First-principles data

Compound, Symmetry, System, Functional, Result
GeMnO₄, #83, -, DFT-r2SCAN, rigidity modulus 57 GPa; Young's modulus E 151 GPa
Al₃IrZr₂, #166, (101̄1) face, "learned potential, on a structure that it relaxed and DFT didn't", "ML-potential ΔE_ads(CO) on the ML-relaxed, not DFT-relaxed, structure -2.22 eV"